DFT results

rock-salt HfN (Fm-3m) was studied in BLYP, where its density of states within about 0.2 eV of the Fermi level equals 0.322 states/eV per atom and its mean Fermi velocity equals 10.53 10⁵ m/s.

TiRuPtSi2 (I-4m2, #119) (in the ZrRuPtSi2 lattice) was studied in PBE, where its density of states within about 0.2 eV of the Fermi level equals 0.562 states/eV per atom.